First-principles data

According to r2SCAN, rhombohedral KIrF$_{6}$ (potassium iridium fluoride) (space group R$\bar{3}$) has a net moment of 0.00 μB/atom.
At the r2SCAN+U+rVV10 level, Fe2InBr8 (space group Cm) shows a net moment of 0.00 μB/atom.
According to r2SCAN, rhombohedral intermetallic La$_{4}$ZnIn$_{2}$ (space group R$\bar{3}$m) has a net moment of 0.00 μB/atom.
At the r2SCAN level, tetragonal intermetallic Sr$_{2}$CaAl (space group P4mm) shows a net moment of 0.00 μB/atom.
According to r2SCAN, triclinic Ag$_{6}$BiF$_{12}$ (silver bismuth fluoride) (space group P$\bar{1}$) has a net moment of 0.00 μB/atom.
At the r2SCAN+U level, monoclinic Zn$_{3}$Al$_{4}$Cr$_{2}$O$_{12}$ (zinc aluminum chromium oxide) (space group C2/m) shows a net moment of 0.00 μB/atom.
According to r2SCAN+U, rhombohedral In$_{6}$PuO$_{12}$ (indium plutonium oxide) (space group R$\bar{3}$) has a net moment of 0.11 μB/atom.
According to r2SCAN, tetragonal intermetallic Ti$_{5}$MoPd$_{4}$ (space group P4/mmm) has a net moment of 0.00 μB/atom.
According to r2SCAN, tetragonal ordered V$_{2}$Ga$_{2.5}$Al$_{0.5}$ (space group P4/m) has a net moment of 0.00 μB/atom.
At the r2SCAN+rVV10 level, triclinic C$_{22}$H$_{34}$MnN$_{6}$O$_{12}$ (space group P$\bar{1}$) shows a net moment of 0.07 μB/atom.
According to r2SCAN+U, Li-aegirine (FeLiSi$_{2}$O$_{6}$) (space group C2/c) has a net moment of 0.00 μB/atom.
According to r2SCAN+U, LiTlCo2F8 (space group Cmmm) has a net moment of 0.00 μB/atom.
According to r2SCAN, cubic Cr$_{6}$AlP (chromium aluminum phosphide) (space group Pm$\bar{3}$) has a net moment of 0.00 μB/atom.
According to r2SCAN, rhombohedral intermetallic Sc$_{4}$CoPt$_{2}$ (space group R$\bar{3}$m) has a net moment of 0.00 μB/atom.
According to r2SCAN, FePdPtAg (space group P4mm) has a net moment of 0.99 μB/atom.
According to r2SCAN+rVV10, YAgUS4 (space group Imma) has a net moment of 0.29 μB/atom.